Computed values

| Crystal | Case | Method | Remark | E_t − E_v (0/-1), 4H-SiC [eV] |
|---|---|---|---|---|
| H_i near the SiO2/4H-SiC(0001) and (000-1) interfaces (structure model 3) | 2.4 Å into the amorphous SiO2 from interface 2, the C face, (000-1), of 4H-SiC against SiO2, bonded to 1 O at charge +1, bonded to 1 O at charge -1 | HISS | one site in one model; includes a wider rearrangement of the stack; its rebonding leaves an atom further out short of a bond; involves a charge that breaks a bond of the interface's own; the H stays a proton, with its electrons on the stack's own atoms; the same calculation in HSE06 missed its lab check | 2.36 |